C1 N1 Nb1 Ti1(001) slab (C2/m, No. 12), 15.5 Å thick
functional: PBEsol
density of states N(E) averaged over approximately E_F ± 0.2 eV: 0.403 states/eV per atom

Mg1 Se1 Te5 Zn5 (P3m1, No. 156), Au replacing Mg, 1 out of 4
functional: DSH
remark: doubtful
total spin magnetic moment of the cell: 0.500 Bohr magnetons
highest spin moment of any atom: 0.040 Bohr magnetons

Ga1 La2 Pt1(010) slab (P21/m, No. 11), 10.8 Å thick
functional: HSE06
remark: doubtful: it includes the strain energy of another functional's geometry
E_surf: 0.91 J m-2

Al1 Ca6 Zn1(100) slab (I4/mmm, No. 139), 7.9 Å thick
functional: HSE06
remark: doubtful
density of states N(E) averaged over approximately E_F ± 0.2 eV: 0.780 states/eV per atom

Al4 In1 P1 Sb4 (I-4, No. 82)
functional: PBEsol
hole effective mass m_h* harmonically averaged over directions: 0.198 m0
Voigt–Reuss–Hill shear modulus: 29.55 GPa
aggregate Young's modulus Y (VRH): 75.53 GPa
elastic stiffness constant C11: 89.92 GPa
elastic stiffness constant C12: 36.86 GPa

Cl4 Gd2 S1(001) slab (C2/c, No. 15), 3.4 Å thick
functional: MACE-MPA-0 (machine-learned potential)
E_surf: 0.36 J m-2

Mg5 Sr1 Zn2 (Immm, No. 71), neutral Mg vacancy (9-fold site), supercell size: 24 atoms
functional: r2SCAN
average displacement of first-nearest-neighbor atoms away from the defect site: -0.016 Å
largest atomic shift in the host crystal: 0.180 Å

Ti4MoC4 (I4/m)
functional: PBEsol
density of states N(E) averaged over approximately E_F ± 0.2 eV: 0.454 states/eV per atom
Voigt–Reuss–Hill shear modulus: 156.6 GPa
aggregate Young's modulus Y (VRH): 384.8 GPa
elastic stiffness constant C11: 497.0 GPa
elastic stiffness constant C12: 98.31 GPa
elastic stiffness constant C13: 121.3 GPa